Computed values

With SevenNet-l3i5 (machine-learned potential), we obtain for V4MoSi3 (I4/mcm) (remark: without LO-TO splitting) a top optical phonon of 505 cm⁻¹.
Calculations on MnRh2In (P4/mmm, #123) ((001) plane strained biaxially by +2%, remaining dimensions unchanged) with DFT (PBEsol) (remark: without LO-TO splitting) yield a top optical phonon of 233 cm⁻¹.